Simulation summary

harmonic transition-state theory on RPBE//rev-vdW-DF2 gives the elementary step CH3C(O)O* + O* → CH2C(O)O* + OH* on Ru(0001) (remark: the barrier may be too low, as DFT didn't follow the whole path) a 200 °C forward rate constant per site at unit coverages, log10(k/s⁻¹) of -8.3, a 300 °C forward rate constant per site at unit coverages, log10(k/s⁻¹) of -4.7, a 400 °C forward rate constant per site at unit coverages, log10(k/s⁻¹) of -2.1 and a log10(k_rev/s⁻¹) at 300 °C, per site at unit coverages of 5.9.
harmonic transition-state theory on rev-vdW-DF2 gives the surface reaction between Al(CH3)3* and MoBr4* giving Al(CH3)3Br* and MoBr3* on molybdenum (110) (remark: this method missed its lab check on barriers; close to its periodic image, so may depend on the cell's size; only an estimate, as no saddle converged; a reactant or product has no intact minimum) a 200 °C forward rate constant per site at unit coverages, log10(k/s⁻¹) of 9.7, a 300 °C forward rate constant per site at unit coverages, log10(k/s⁻¹) of 10.3 and a 400 °C forward rate constant per site at unit coverages, log10(k/s⁻¹) of 10.7.